DFT results

We ran r2SCAN ΔSCF on r2SCAN+rVV10 geometries on a C atom (in C8H26N4Zr; bonded to 3 H and N; one of 8 alike) of reacted Zr(NMe2)4 (turned into C8H26N4Zr (with H2 from the slab, on O)) on hydroxylated α-cristobalite SiO2(101) (single silanols, 4.9 OH/nm²) (coverage 0.61 per nm²) (remark: its lab check passed, but had no case like this; other products may be lower) and found that its core-level C 1s binding energy (from the vacuum level of the adsorbate-free surface, calibrated to one measured line) is 291.35 eV.

We ran r2SCAN on HSE06 geometries on O on N's site next to a vacancy of Al in wurtzite AlN (P63mc) (charge -1, spin 1/2, about C1 symmetry, nucleus: N with 3 Al at 1.80 Å, 3.45 Å from the atom with the most spin) (remark: in a test radical the isotropic part was over 25% off the all-electron value) and found that its isotropic ¹⁴N hyperfine coupling a is 6.85 MHz and its axial ¹⁴N hyperfine coupling b (A∥ = a + 2b) is 4.13 MHz.

When an In atom (with a share of the trapped electrons; neighbours O at 2.04, 2.10, 2.29 and 2.37 Å; nearest metal Ga at 2.59 Å; 1.54 Å from the defect) at an O vacancy (charge 0; the missing O was bonded to 3 In and 1 Ga; nearest metals In at 1.5 Å, Ga at 1.8 Å, In at 2.6 Å, In at 2.7 Å and Ga at 3.2 Å) in low-density amorphous InGaZnO4 (5.53 g/cm³) is calculated with r2SCAN ΔSCF (remark: not checked against measurements; a learned potential made the glass; includes a lasting rearrangement of the glass), the core-level In 3d binding-energy shift (relative to its element's mean in the defect-free film) is 0.04 eV.

When cleavage fracture on (110) planes in Si (elemental silicon) (Fd-3m, #227) (cut between atomic planes 1.92 Å apart) is calculated with r2SCAN, the traction (at a rigid opening of 0.15 Å) is 11.8 GPa, the traction (at a rigid opening of 0.3 Å) is 19.1 GPa, the traction (at a rigid opening of 0.45 Å) is 23.3 GPa, the traction (at a rigid opening of 0.6 Å) is 25.2 GPa, the traction (at a rigid opening of 0.72 Å) is 25.6 GPa and the traction (at a rigid opening of 0.8 Å) is 25.5 GPa.

When wurtzite GaN with Mg on 4.17% of the cation sites and Ge on 4.17% of the cation sites (stress-free, one quasi-random Ga44Mg2Ge2N48 cell) is calculated with PBEsol (remark: not checked against measurements), the electromechanical coupling kt² is 1.6 %.

When H interstitial at the Si-core 90° basal Shockley partial dislocation in SiC (carborundum) (P63mc, #186) (4H polytype, Burgers vector 1/3⟨1-100⟩, line along ⟨11-20⟩, glide plane (0001), core structure: glide set, with the double-period reconstruction, one defect per 12.3 Å of line) is calculated with r2SCAN, the distance from H to its nearest atom (at the core, charge +1) is 1.49 Å, the Löwdin charge of H (at the core, charge +1) is -0.13 e, the distance of its best site from the core's centre (charge +1) is 1.3 Å and the excess Voronoi volume of its best site in the clean core (charge +1) is 3.5 %.

We ran r2SCAN+rVV10 on a free-standing (011) film of 8 cation layers cut from polar orthorhombic (Pca21) ZrO2 (polar axis c, at -3% biaxial strain, bare, faces named by its polarization as cut) (remark: this method missed its lab check; the film left that phase as it relaxed, and what it became depends on the search) and found that its change from the bulk in the spacing between cation layers 7 and 8 (counted from the polarization's positive face) is -32.8 %.

When the abstraction reaction Ga(C2H5)3 + OH → Ga(CH3CH)(C2H5)2 + H2O in the gas phase is calculated with ωB97X-D3(BJ), the C-H distance (reacting bond in the first reactant) is 1.11 Å, the C-H Mayer bond order (reacting bond in the first reactant) is 0.92, the Hirshfeld charge on the Ga in the first reactant is 0.50 e and the Hirshfeld charge on the C at the reaction site in the first reactant is -0.23 e.

When the dissociation of adsorbed MoF6 into adsorbed MoF5 and F on NH-precovered Mo(110) (10.7 NH per nm²) (1.12 nm² cell) is calculated with RPBE//rev-vdW-DF2 (remark: any barrier to entering the layer is left out; DFT didn't follow the whole path), the energy of the transition state relative to the gas-phase reactant is 0.23 eV.

When the 180° domain wall on (10-10) in wurtzite GaN (the zigzag inversion boundary IDB*, at +1% biaxial strain across the polar axis) is calculated with r2SCAN+rVV10 (remark: this method missed its lab check), the expansion across the wall is 5 pm.

When one oxygen atom introduced into the amorphous Al60Ti40 structure (in one cell, at the most stable site, with nearby atoms Ti 1.95, Ti 1.95, Ti 1.98, Ti 2.16, Ti 2.19 Å away, without zero-point energy) is calculated with PBEsol on rescaled r2SCAN geometries (remark: not checked against measurements; a learned potential made the glass), the solution energy at the most stable site (per atom, from triplet O2 gas) is -4.77 eV.

When SiClF3/NbSi2(10-12) (Si-terminated) is calculated with RPBE//rev-vdW-DF2 (remark: the same calculation in rev-vdW-DF2 missed its lab check), the adsorption energy (negative if bound) is 0.12 eV and the formation energy (against HF(g), SiH4(g), HCl(g) and H2(g)) is -4.04 eV.